Calculated properties

Wulff-shaped particle of rock salt (Fm-3m) ZnO, Δμ_H2O = -1.5 eV relative to a free H2O molecule at 0 K, bulk and surface energies only
functional: r2SCAN+rVV10
remark: this method missed its lab check; rough under about 2 nm
equivalent sphere diameter below which it is more stable than the wurtzite (P63mc) phase (at that phase's density): 1.9 nm